DFT results

Q: What does r2SCAN ΔSCF on r2SCAN+rVV10 geometries give for a surface Mo atom (bonded to 10 Mo, and to W and Cl of the adsorbate; level with the adsorbate-free surface's top heavy atom; one of 2 alike) beside the adsorbed product of the step WCl5 → WCl4* + Cl* on bare (110)-oriented molybdenum surface (adsorbed at an areal density of 0.89/nm²) (remark: its lab check passed, but had no case like this; the product may have lower forms)?
A: The molybdenum 3d5/2 electron binding energy below the Fermi level after calibration against a single experimental peak is 227.67 eV, the XPS chemical shift of Mo 3d5/2 from the substrate component is -0.23 eV, the initial-state Mo 3d5/2 chemical shift referenced to the substrate signal is -0.25 eV and the Mo 3d5/2 final-state shift vs. the substrate line is 0.02 eV.